Calculated properties

- Na$_2$MgZrTe$_4$ in P2/m: SevenNet-l3i5 (machine-learned potential) ΔH$_f$ -0.9 eV atom⁻¹
- AlGa$_3$Sb$_3$As in Pm: LDA (remark: doubtful: it includes the strain energy of another functional's geometry) ΔH$_f$ -0.2 eV atom⁻¹
- Sc$_8$In$_2$AlGa in Imm2: LAK (remark: doubtful: it includes the strain energy of another functional's geometry) ΔH$_f$ -0.4 eV atom⁻¹
- Mn$_2$InGe in I4mm: PET-OMat-S (machine-learned potential) ΔH$_f$ 0.0 eV atom⁻¹
- NaTlTeSe$_4$ in Cm: LDA ΔH$_f$ -0.3 eV atom⁻¹
- MgOsO$_4$ in P2/c: PBEsol ΔH$_f$ -1.6 eV atom⁻¹
- Ti$_2$ZnIn in P4/mmm: PET-MAD-S 1.6 (machine-learned potential) ΔH$_f$ -0.2 eV atom⁻¹
- BaReF6 in R-3: r²SCAN+rVV10 (remark: doubtful: it includes the strain energy of another functional's geometry) ΔH$_f$ -3.0 eV atom⁻¹
- CdZnSn in P63mc: HSE06 (remark: doubtful: it includes the strain energy of another functional's geometry) ΔH$_f$ 0.1 eV atom⁻¹
- monoclinic InVO$_4$ in C2/m: PBEsol ΔH$_f$ -2.1 eV atom⁻¹
- Pb$_2$MnO$_2$Cl$_2$ in I4/mmm: r²SCAN+rVV10 ΔH$_f$ -1.5 eV atom⁻¹
- ScInN$_2$ in I4$_1$/amd: LDA ΔH$_f$ -1.1 eV atom⁻¹
- CdIr2Ge2 in I4/mmm: MS-PBEl (remark: doubtful: it includes the strain energy of another functional's geometry) ΔH$_f$ -0.1 eV atom⁻¹
- WIr4Al5 in P4/mmm: optB88-vdW (remark: doubtful: it includes the strain energy of another functional's geometry) ΔH$_f$ -0.7 eV atom⁻¹
- Na$_5$Sn$_2$ in R$\bar{3}$m: LDA ΔH$_f$ -0.2 eV atom⁻¹
- Hf$_8$CN in Fm$\bar{3}$m: SevenNet-l3i5 (machine-learned potential) ΔH$_f$ -0.5 eV atom⁻¹